BiNi8CuSn2 [P3m1, No. 156] | AM05 | DOS near EF (about ±0.4 eV): 0.778 states/eV per atom
C3H12AlN [R3m, No. 160] | DD-r²SCANH | theoretical bandgap: 8.99 eV
In6GaP2Sb5 [R3m, No. 160] | DFT-PBEsol | mean atomic volume: 31.1 Å³/atom
La2Cu4GeSb3 [P-4m2, No. 115] | DFT (LDA) (remark: doubtful: it includes the strain energy of another functional's geometry) | ΔHf: -0.53 eV per atom
Sc3HfCd4 [P4/mmm] | DFT-HSE06 | theoretical bandgap: 0.00 eV
In5Al3As4Sb4 [R3m, No. 160] | PET-OMAD-S (machine-learned potential) | mean atomic volume: 29.2 Å³/atom
CdSnP2 [Pmn2_1, No. 31] | DFT-PBEsol (remark: doubtful: it relaxed to a cell whose proportions differ from the given one's by over 8%) | DOS near EF (about ±0.4 eV): 0.073 states/eV per atom | ΔE relative to the I-42d configuration: 55.32 meV atom⁻¹
MgInSnSb [P4mm, No. 99], +0.75% axial strain in the [001] direction | DFT-r2SCAN (remark: doubtful) | DOS near EF (about ±0.2 eV): 0.360 states/eV per atom | average band velocity magnitude at EF: 10.07 10⁵ m/s